NiIr$_2$ (P$\bar{3}$m1), +1.5% biaxial strain parallel to (11$\bar{2}$0) / r²SCAN+rVV10 / calculated E$_g$ 0.00 eV
Ga$_5$AlN$_5$As (P3m1), P = 12 GPa / r²SCAN+rVV10 / calculated E$_g$ 0.00 eV
K4CuAgSbBi (Cm), +1% uniaxial strain along [001] / ωB97X / calculated E$_g$ 5.26 eV
Au$_2$Mg$_2$Ca$_3$P$_4$ (P$\bar{3}$m1) / PBEsol+D3(BJ) / calculated E$_g$ 0.00 eV
GaSr$_2$O$_3$Br (P4/nmm), P = 9 GPa / r2SCAN / calculated E$_g$ 3.45 eV
SnCa$_2$Te$_3$ (P$\bar{3}$m1) / HSE06 / calculated E$_g$ 1.77 eV
WAs (Pnma), +3% biaxial strain in (001), no Poisson relaxation / HSE06 / calculated E$_g$ 0.00 eV
Sc$_4$HgP$_4$Te (R3m), with the lattice vectors of HgIn$_4$P$_4$Te / HSE06 / calculated E$_g$ 0.74 eV
tetragonal NbYO$_4$ (I4$_1$/a) / GW (G0W0 from r²SCAN) / calculated E$_g$ 5.88 eV [measured: NbYO4 (C2/c): band gap = 4.1 eV]
Sc6ZnS2 (P-62c) / OFR2 / calculated E$_g$ 0.00 eV
La$_4$GePTe$_2$ (P2/m) / r²SCAN+SOC / calculated E$_g$ 0.00 eV
TiNb5Al2 (P-4m2) / HSE06 / calculated E$_g$ 0.00 eV
C$_{18}$H$_{22}$N$_2$O$_4$ (P$\bar{1}$) / B3PW91 / calculated E$_g$ 5.71 eV
GaAs$_5$ (Cc) / HSE12s / calculated E$_g$ 0.67 eV
Pt$_3$Ir$_4$Fe$_2$ (C2/m) / PBEsol+DMFT (remark: not the ground state) / calculated E$_g$ 0.00 eV
GaAgLa$_2$ (Fm$\bar{3}$m) / PBEsol / calculated E$_g$ 0.00 eV
Al$_3$In$_5$As$_4$Sb$_4$ (R3m) / LDA / calculated E$_g$ 0.00 eV
Cu$_3$AsS$_4$ (P$\bar{4}$3m), +2% biaxial strain in (111), no Poisson relaxation / HSE06 / calculated E$_g$ 0.00 eV [measured: unstrained Cu3AsS4 (phase not stated): band gap = 1.24 eV (298 K)]
C18H10Cl2O2Te2 (P-1) / r²SCAN0 / calculated E$_g$ 2.27 eV
Ga$_7$InTe$_2$Se$_6$ (P3m1) / rev-vdW-DF2 / calculated E$_g$ 0.00 eV
Ge$_2$Sn$_3$ZnO$_6$ (P4mm) / TASK / calculated E$_g$ 1.44 eV
Sc4FePt (P4/mmm) / BEEF-vdW / calculated E$_g$ 0.00 eV
G-phase Al$_{12}$Mn, uniaxial strain ∥ [111]: +1.5% / HSE06 / calculated E$_g$ 0.00 eV
Sb$_4$O$_2$S$_2$TeSe (P1) / rev-vdW-DF2 / calculated E$_g$ 0.53 eV